We ran DD-PBE0 on HSE06 geometries on Ag at an interstitial site in alpha-quartz SiO₂ (defect charge +2, electron spin 1/2, point symmetry ~C2) and found that its total spin population on the Ag atoms is 0.62 electrons, its total spin population on the O atoms is 0.39 electrons and its total spin population on the Si atoms is -0.01 electrons.

When an Ag atom occupying a Zn lattice site in ZnO (spin-1/2 defect with charge 0 in a roughly C_3v configuration) is calculated with HSE06, the total spin population on the Ag atoms is 0.45 electrons, the total spin population on the O atoms is 0.54 electrons and the total spin population on the Zn atoms is 0.01 electrons.